amorphous form of InGaZnO4, Zn atom (bonded to 4 O; 3.38 Å from the defect) at interstitial H (charge -1; as a hydroxyl; nearest metals In at 2.5 Å, In at 2.5 Å, In at 2.6 Å, Zn at 2.9 Å and Ga at 3.1 Å) by r2SCAN (remark: such values missed their lab check; a learned potential made the glass; metals trap two of the electrons, and in HSE06 such forms are almost never as stable as charge +1; includes a lasting rearrangement of the glass) -> ⁶⁷Zn NQCC (C_Q) 15.7 MHz, electric-field-gradient (EFG) asymmetry η 0.76